When Co2NiGe2 in R3m is calculated with DFT-PBEsol (remark: without LO-TO splitting), the top optical phonon is 280 cm-1. When NaAlS2 in R-3m is calculated with B1WC (remark: without LO-TO splitting), the top optical phonon is 449 cm-1.